* tetragonal Ti4MoIr5 (P4/mmm): r2SCAN meta-GGA N(E_F) 0.82 per eV per atom
* orthorhombic VAl (Cmmm): r2SCAN meta-GGA N(E_F) 0.37 per eV per atom
* hexagonal CaLaPd2P2 (P63/mmc): r2SCAN meta-GGA N(E_F) 0.23 per eV per atom
* monoclinic Ca8In2Ge (C2/m): r2SCAN meta-GGA N(E_F) 0.38 per eV per atom